Crystal, Theory, Remark, Result
GeSn (Sn content 3.125%)/AlAsP (P content 43.75%) heterojunction on a (110) Ge substrate, HSE06 + spin-orbit coupling, this method failed a lab check: barrier for electrons, conduction band offset of AlAs0.5625P0.4375 with respect to Ge0.96875Sn0.03125 -0.065 eV
GaAsP (P content 87.5%)/GaPSb (Sb content 12.5%) heterojunction on a (001) GaAs0.125P0.875 substrate, HSE06 + spin-orbit coupling, -, conduction band offset of GaP0.875Sb0.125 with respect to GaAs0.125P0.875 -0.096 eV; valence band offset of GaAs0.125P0.875 with respect to GaP0.875Sb0.125 -0.344 eV; computed Eg(GaAs0.125P0.875) 2.149 eV; computed Eg(GaP0.875Sb0.125) 1.709 eV
LaSc0.5In0.5O3/Ba0.5Pb0.5Zr0.75Ge0.25O3 heterojunction on a (001) BaZr0.75Sn0.25O3 substrate, a dielectric-dependent hybrid + spin-orbit coupling, this method failed a lab check: barrier for electrons, conduction band offset of Ba0.5Pb0.5Zr0.75Ge0.25O3 with respect to LaSc0.5In0.5O3 -1.123 eV
aluminum phosphide/AlAsP (P content 43.75%) heterojunction on a (001) In0.125Ga0.875P substrate, HSE06 + spin-orbit coupling, -, conduction band offset of AlAs0.5625P0.4375 with respect to AlP 0.101 eV; valence band offset of AlP with respect to AlAs0.5625P0.4375 -0.403 eV; computed Eg(AlP) 2.202 eV; computed Eg(AlAs0.5625P0.4375) 1.900 eV
InAlN (In content 12.5%)/AlGaN (Al content 18.75%) heterojunction on a (0001) ZnO substrate, HSE06 + spin-orbit coupling, -, conduction band offset of Al0.1875Ga0.8125N with respect to In0.125Al0.875N -0.505 eV; computed Eg(In0.125Al0.875N) 4.152 eV; computed Eg(Al0.1875Ga0.8125N) 3.342 eV
Al0.5Ga0.5P0.6875Sb0.3125/GaAs0.3125P0.4375Sb0.25 heterojunction on a (001) GaAs substrate, HSE06 + spin-orbit coupling, -, conduction band offset of GaAs0.3125P0.4375Sb0.25 with respect to Al0.5Ga0.5P0.6875Sb0.3125 0.089 eV; valence band offset of Al0.5Ga0.5P0.6875Sb0.3125 with respect to GaAs0.3125P0.4375Sb0.25 -0.173 eV; computed Eg(Al0.5Ga0.5P0.6875Sb0.3125) 1.493 eV; computed Eg(GaAs0.3125P0.4375Sb0.25) 1.409 eV
Ca0.5Pb0.5SnO3/lanthanum gallate heterojunction on a (001) BaTiO3 substrate, a dielectric-dependent hybrid + spin-orbit coupling, this method failed a lab check: barrier for electrons, conduction band offset of LaGaO3 with respect to Ca0.5Pb0.5SnO3 1.243 eV
ZnSeTe (Te content 18.75%)/cadmium sulfide heterojunction on a (001) InP substrate, HSE06 + spin-orbit coupling, -, conduction band offset of CdS with respect to ZnSe0.8125Te0.1875 -0.667 eV; valence band offset of ZnSe0.8125Te0.1875 with respect to CdS 0.890 eV; computed Eg(ZnSe0.8125Te0.1875) 1.869 eV; computed Eg(CdS) 2.092 eV
InGaAs (In content 12.5%)/GaPSb (Sb content 31.25%) heterojunction on a (001) GaP0.5625Sb0.4375 substrate, HSE06 + spin-orbit coupling, -, conduction band offset of GaP0.6875Sb0.3125 with respect to In0.125Ga0.875As 0.451 eV; valence band offset of In0.125Ga0.875As with respect to GaP0.6875Sb0.3125 -0.164 eV; computed Eg(In0.125Ga0.875As) 0.996 eV; computed Eg(GaP0.6875Sb0.3125) 1.283 eV
Ba0.5Sr0.5Zr0.25Hf0.75O3/SrHfO3 on Ba0.5Sr0.5Zr0.25Hf0.75O3(001), a dielectric-dependent hybrid + spin-orbit coupling, this method failed a lab check: barrier for electrons, conduction band offset of SrHfO3 with respect to Ba0.5Sr0.5Zr0.25Hf0.75O3 0.453 eV
In0.125Al0.75Ga0.125N/aluminum nitride heterojunction on a (0001) AlN substrate, HSE06 + spin-orbit coupling, -, conduction band offset of AlN with respect to In0.125Al0.75Ga0.125N 1.033 eV; computed Eg(In0.125Al0.75Ga0.125N) 4.123 eV; computed Eg(AlN) 5.636 eV
Zn0.75Mg0.25S0.4375Te0.5625/Cd0.6875Mg0.3125S0.75Te0.25 on InP(001), HSE06 + spin-orbit coupling, -, conduction band offset of Cd0.6875Mg0.3125S0.75Te0.25 with respect to Zn0.75Mg0.25S0.4375Te0.5625 -0.676 eV; valence band offset of Zn0.75Mg0.25S0.4375Te0.5625 with respect to Cd0.6875Mg0.3125S0.75Te0.25 0.336 eV; computed Eg(Zn0.75Mg0.25S0.4375Te0.5625) 2.175 eV; computed Eg(Cd0.6875Mg0.3125S0.75Te0.25) 1.835 eV
CdSe0.0625Te0.9375/Cd0.6875Mg0.3125Te on CdTe(001), HSE06 + spin-orbit coupling, -, conduction band offset of Cd0.6875Mg0.3125Te with respect to CdSe0.0625Te0.9375 0.351 eV; valence band offset of CdSe0.0625Te0.9375 with respect to Cd0.6875Mg0.3125Te 0.176 eV; computed Eg(CdSe0.0625Te0.9375) 1.199 eV; computed Eg(Cd0.6875Mg0.3125Te) 1.725 eV
GaAsSb (Sb content 56.25%)/indium phosphide heterojunction on a (001) InP substrate, HSE06 + spin-orbit coupling, -, conduction band offset of InP with respect to GaAs0.4375Sb0.5625 -0.180 eV; valence band offset of GaAs0.4375Sb0.5625 with respect to InP 0.872 eV; computed Eg(GaAs0.4375Sb0.5625) 0.693 eV; computed Eg(InP) 1.384 eV
BaTi0.25Ge0.75O3/LaScO3 on BaTi0.25Ge0.75O3(001), a dielectric-dependent hybrid + spin-orbit coupling, this method failed a lab check: barrier for electrons, conduction band offset of LaScO3 with respect to BaTi0.25Ge0.75O3 3.161 eV
InP/GaAs0.6875Sb0.3125 on InP(001), HSE06 + spin-orbit coupling, -, conduction band offset of GaAs0.6875Sb0.3125 with respect to InP -0.004 eV; valence band offset of InP with respect to GaAs0.6875Sb0.3125 -0.752 eV; computed Eg(InP) 1.384 eV; computed Eg(GaAs0.6875Sb0.3125) 0.628 eV